DFT results

Ni<sub>2</sub>PdGe<sub>2</sub> [Pm, monoclinic], (010) surface plane, slab thickness = 9.2 Å
functional: r2SCAN+rVV10
work function: 4.83 eV

InRh<sub>3</sub>Mg<sub>2</sub> [Cmmm, orthorhombic], (010) surface plane, slab thickness = 13.2 Å
functional: DFT (PBEsol)
surface energy γ: 1.83 J/m²

Cd<sub>3</sub>Pb<sub>3</sub>S<sub>4</sub>Se<sub>2</sub> [Cm, monoclinic], neutral missing Cd atom (v<sub>Cd</sub>) (next to 4 S), relative to the pure elements, supercell of 36 atoms
functional: mBEEF
remark: doubtful: it includes the strain energy of another functional's geometry
defect formation enthalpy ΔH<sub>f</sub>: 2.13 eV

ordered In<sub>0.5</sub>Al<sub>0.5</sub>Sb [R3m, rhombohedral], Pb-on-In substitution (Pb<sub>In</sub>), biaxial ε<sub>∥</sub> = -1% in (0001) ({111} in cubic indices), 1/7 substitution
functional: r2SCAN+rVV10
remark: doubtful: it includes the strain energy of another functional's geometry
substitution energy E<sub>sub</sub>: 1.10 eV

Cd6S2SeTe3 [Cm]
functional: GW (G₀W₀@PBEsol)
calculated largest eigenvalue gap in the neighborhood of the Fermi level: 0.844 eV
calculated gap between the highest occupied and lowest unoccupied levels: 0.844 eV

Ti6Co5Cu [Immm], (001) surface, 6.3 Å film
functional: DFT (PBEsol)
surface energy γ: 2.07 J/m²

ordered CuGaSe<sub>1.5</sub>Te<sub>0.5</sub> [C2, monoclinic], Hg-on-Ga substitution (Hg<sub>Ga</sub>), 1 out of 8
functional: r2SCAN meta-GGA
length of lattice vector a: 12.78 Å
cell length b: 5.713 Å
unit-cell parameter c: 5.721 Å
average bond length at the dopant site (4 nearest neighbors): 2.670 Å
lattice volume change on a per-atom basis: 1.284 %

SnGe5 [P-3m1], neutral Sn vacancy, 36-atom cell, Ge-rich
functional: WC
remark: doubtful: it includes the strain energy of another functional's geometry
defect formation enthalpy ΔH<sub>f</sub>: 0.21 eV

CsRbNa2Cu2P2 [Pm]
functional: DFT (PBEsol)
formation energy from the elements: -0.30 eV/atom

Au<sub>3</sub>Pt [C2/m, monoclinic], neutral H in an interstitial position (H<sub>i</sub>), 32-site supercell, μ_Pt at the Pt-rich limit
functional: PET-OMat-S (machine-learned potential)
defect formation enthalpy ΔH<sub>f</sub>: 0.44 eV

MnBSi [P2<sub>1</sub>/m, monoclinic], (010) surface plane, slab thickness = 5.7 Å
functional: r2SCAN meta-GGA
remark: doubtful
DOS near E<sub>F</sub> (about ±0.2 eV): 0.290 states/eV per atom
spin polarization near E<sub>F</sub>: -14.46 %
maximum local spin moment: 2.901 μ_B

RuLa<sub>2</sub>SrO<sub>6</sub> [R-3, rhombohedral], neutral Sr-on-La antisite defect (Sr<sub>La</sub>), 30 atoms/cell
functional: HISS
calculated largest eigenvalue gap in the neighborhood of the Fermi level: 2.381 eV
calculated gap between the highest occupied and lowest unoccupied levels: 2.381 eV
total spin moment m<sub>s</sub> of the cell: 7 μ_B
maximum local spin moment: 1.954 μ_B

Ta2Sn3SSe9 [P1], neutral Se vacancy (site 1 of 9), 30-atom cell
functional: r2SCAN+D3(BJ)
mean radial shift ⟨Δr⟩ of the defect's first neighbours (negative if inward): 0.405 Å
max. displacement of host atoms: 0.592 Å

ZrPd<sub>2</sub>Si<sub>2</sub> [I4/mmm, tetragonal]
functional: TPSS
calculated E<sub>gap</sub>: 0.00 eV

wolframite-type TaGaO<sub>4</sub>, Zn-on-Ta substitution (Zn<sub>Ta</sub>), 1 out of 4
functional: WC
remark: doubtful: it includes the strain energy of another functional's geometry
substitution energy E<sub>sub</sub>: 11.08 eV

TlYSSe [P6<sub>3</sub>mc, hexagonal], (11-20) surface plane, slab thickness = 8.0 Å
functional: SevenNet-0 (machine-learned potential)
surface energy γ: 0.51 J/m²